r²SCAN run on MgK2BrClI2 in Immm, orthorhombic (remark: doubtful: the cell and its end members may not have kept one structure) finished: enthalpy of mixing ΔH_mix from the I4/mmm end members K2MgCl2I2 and K2MgBr2I2 = 0.594 meV atom⁻¹